Computed values

formula	system	functional	remark	result
amorphous gallium-zinc oxide (2:1 Ga:Zn)	O atom (bonded to 3 Ga; 3.10 Å from the defect) at an O vacancy holding one H (charge -1; as H on metal; the missing O was bonded to 3 Ga; nearest metals Ga at 1.4 Å, Ga at 1.6 Å, Ga at 2.2 Å, Ga at 3.4 Å and Zn at 3.4 Å)	HSE06 on r2SCAN geometries	such values missed their lab check; a learned potential made the glass; metals trap two of the electrons, and in HSE06 such forms are almost never as stable as charge +1	NQCC C_Q for ¹⁷O 6.22 MHz
In-Ga-Zn oxide (amorphous, 1:1:4 metal atomic ratio)	O atom (bonded to 1 In and 3 Zn at 1.95 to 2.12 Å), defect-free, melt-quenched sample 4	r²SCAN	such values missed their lab check; a learned potential made the glass	NQCC C_Q for ¹⁷O 1.26 MHz; EFG asymmetry parameter η 0.23
underdense amorphous InGaZnO4 of density 4.75 g/cm³	O atom (bonded to 1 In, 1 Ga and 1 Zn at 1.86 to 2.05 Å), defect-free, melt-quenched sample 7	LAK on r2SCAN geometries	such values missed their lab check; a learned potential made the glass	NQCC C_Q for ¹⁷O 3.66 MHz
amorphous Ga2O3	O atom (bonded to 3 Ga; 2.78 Å from the defect) at an O vacancy holding one H (charge -1; as H on metal; the missing O was bonded to 4 Ga; nearest metals Ga at 1.9 Å, Ga at 2.1 Å, Ga at 2.2 Å, Ga at 2.3 Å and Ga at 3.2 Å)	HSE06 on r2SCAN geometries	such values missed their lab check; a learned potential made the glass; metals trap two of the electrons, and in HSE06 such forms are almost never as stable as charge +1	NQCC C_Q for ¹⁷O 3.99 MHz